DFT results

With r²SCAN, we obtain for CaLaSn6 (P4/mmm) a n(La 5d) per atom summed over filled states of 2.4, an occupied La 5d band centre relative to EF of -2.94 eV, a n(La 4f) per atom summed over filled states of 0.2, an occupied La 4f band centre relative to EF of -1.33 eV, a n(Sn 5s) per atom summed over filled states of 1.6 and an occupied Sn 5s band centre relative to EF of -7.04 eV. With r²SCAN, we obtain for Ti6MnAs2 (P-62m) a n(Ti 3d) per atom summed over filled states of 3.0, an occupied Ti 3d band centre relative to EF of -1.56 eV, a n(Mn 3d) per atom summed over filled states of 5.9, an occupied Mn 3d band centre relative to EF of -2.22 eV, a n(As 4s) per atom summed over filled states of 1.6 and an occupied As 4s band centre relative to EF of -11.96 eV. Calculations on Pd3Ga2 (I4/mmm) with r²SCAN yield a n(Pd 4d) per atom summed over filled states of 9.3, an occupied Pd 4d band centre relative to EF of -3.38 eV, a n(Ga 4s) per atom summed over filled states of 1.0, an occupied Ga 4s band centre relative to EF of -7.64 eV, a n(Ga 4p) per atom summed over filled states of 2.1 and an occupied Ga 4p band centre relative to EF of -4.23 eV. With r²SCAN+U+rVV10, we obtain for NiPt2F11 (Ibam) a n(Ni 3d) per atom summed over filled states of 8.1, an occupied Ni 3d band centre relative to EF of -3.49 eV, a n(Pt 5d) per atom summed over filled states of 7.2, an occupied Pt 5d band centre relative to EF of -3.85 eV, a n(F 2p) per atom summed over filled states of 5.5 and an occupied F 2p band centre relative to EF of -3.51 eV.